Computed values

Calculations on a kink in the [011]-oriented step on the (100) surface of cubic Cu (Fm-3m, no. 225) (calculated on vicinal (11 -2 1) with 9.3 Å wide terraces and a kink–kink distance of 7.6 Å, no reconstruction) with PBEsol yield a relaxation-induced lowering of the kink energy εk of 16 meV and an excess broken bonds per kink over a straight step (bond length ≤ 3.03 Å) of 1.